{"formula": "AsS2", "sg": "P21", "xc": "DFT-HSE06", "calculated band gap [eV]": 2.06}
{"formula": "CsPuVI6", "sg": "#149", "xc": "r2SCAN+U+rVV10", "calculated band gap [eV]": 1.05}
{"formula": "SrCa2O3", "sg": "#164", "xc": "GW (G₀W₀@r2SCAN)", "calculated band gap [eV]": 6.01}
{"formula": "CsNi(CN)2Cl", "sg": "I4/mmm", "xc": "DFT-HSE06", "calculated band gap [eV]": 3.96}
{"formula": "uranyl hydroxide (UO2(OH)2)", "sg": "#64", "xc": "DFT-HSE06", "calculated band gap [eV]": 3.91}
{"formula": "Sr2CaBiN", "sg": "P4/mmm", "xc": "GW (G₀W₀@r2SCAN)", "calculated band gap [eV]": 0.88}
{"formula": "Ca2ZnO3", "sg": "Cmc21", "xc": "DFT-HSE06", "calculated band gap [eV]": 4.07}
{"formula": "Ca6PtSb2", "sg": "P-62m", "xc": "r2SCAN+rVV10", "calculated band gap [eV]": 0.00}